First-principles data

sodium tetratungstate (Na$_{2}$W$_{4}$O$_{13}$) in P$\bar{1}$
functional: r²SCAN
nearest neighbours (W–O): 1.74 Å
nearest neighbours (Na–O): 2.35 Å

Hf4PdN2 in Cmcm
functional: r²SCAN
nearest neighbours (Hf–N): 2.25 Å
nearest neighbours (Hf–Pd): 2.66 Å

manganese(II) borohydride (Mn(BH$_{4}$)$_{2}$) in I4$_{1}$/acd
functional: r²SCAN
nearest neighbours (B–H): 1.22 Å
nearest neighbours (Mn–H): 2.05 Å

Sc$_{6}$Ni$_{5}$Ge in Cmmm
functional: r²SCAN
nearest neighbours (Sc–Ni): 2.70 Å
nearest neighbours (Sc–Ge): 2.79 Å

Ca$_{8}$P$_{5}$Se in I$\bar{4}$
functional: r²SCAN
nearest neighbours (Ca–P): 2.87 Å
nearest neighbours (Ca–Se): 2.94 Å

K$_{2}$NpI$_{6}$ in R$\bar{3}$
functional: r2SCAN+rVV10
nearest neighbours (Np–I): 3.00 Å
nearest neighbours (K–I): 3.50 Å

La$_{4}$PdPt$_{2}$ in C2/m
functional: r²SCAN
nearest neighbours (Pd–Pt): 2.94 Å
nearest neighbours (La–Pt): 2.95 Å

Ca$_{2}$Au$_{7}$Ga in P$\bar{4}$m2
functional: r²SCAN
nearest neighbours (Au–Au): 2.68 Å
nearest neighbours (Au–Ga): 2.77 Å
nearest neighbours (Ca–Au): 3.09 Å